First-principles data

The band of the rock of CH3 bonded to Si (the highest in wavenumber of 3 such; 3 modes per cell) at the reacting site before the step O-SiMe3* + SiH2(NEt2)2 → O-SiH2(NEt2)* + SiMe3(NEt2) (earlier: SiMe3(NMe2) binds at O-H and loses NMe2 as HNMe2) on α-cristobalite SiO2(101) with 4.9 single silanols per nm² (1.6 nm² cell) was studied in rev-vdW-DF2 (remark: such values missed their lab check in r2SCAN+rVV10), where its harmonic wavenumber (intensity-weighted mean) equals 841 cm-1.